{"compound": "Be1 F4 H5 Li1 N2", "space_group": "No. 33", "system": "chlorine substituting for fluorine, 4a site at (0.2, 0.89, 0.8)", "method": "r2SCAN with HSE06 band edges", "trap level Et − Ev (0/+1) [eV]": 2.27, "trap depth Ec − Et (0/+1) [eV]": 5.27}